Calculations on interstitial O in HfZrO4 (Pc) (polar orthorhombic phase, Hf and Zr in alternate (001) planes, charge +1, spin 1/2, about C1 symmetry, nucleus: Hf with 7 O at 2.04 to 2.22 Å, 2.14 Å from the atom with the most spin) with r2SCAN on HSE06 geometries (remark: this charge is never the stable one; the isotropic part lacks core polarization) yield a ¹⁷⁷Hf isotropic hyperfine parameter a_iso of -4.42 MHz and an axial part (A∥ − A_iso)/2 of the ¹⁷⁷Hf hyperfine tensor of 0.60 MHz.
With PBEsol, we obtain for the band of the symmetric N-H stretch of weakly hydrogen-bonded NH2 bonded to Si (one mode per cell) at the reacting site after the step N-H* + HfCp(NMe2)3 → N-Hf(C5H5)(NMe2)2* + HNMe2 on β-Si3N4(0001) covered with NH2 (6.0 nm⁻²) and NH (6.0 nm⁻²) (simulation cell of 1.5 nm²) (remark: not checked against measurements; the product may have lower forms; rough, from few k-points) an infrared band strength per cell, summed over the two in-plane axes of 140 km/mol.
Calculations on gaseous SiMe3(O2CH) (name: (formato)trimethylsilane) with ωB97X-D3(BJ) yield a silicon–carbon distance (centre to ligand) of 1.859 Å, a shortest distance from the central silicon atom to a ligand oxygen atom of 1.716 Å, a longest Si(center)–O(ligand) distance of 2.974 Å, a C-Si-C bond angle (min.) of 111 degrees, a maximum bond angle θ(C-Si-C) of 112 degrees and a θ_min(C–Si–O) of 83 degrees.
With PBEsol, we obtain for a pseudomorphic Co monolayer on Rh(111) (remark: the added element's arrangement is assumed) a WF of 4.93 eV.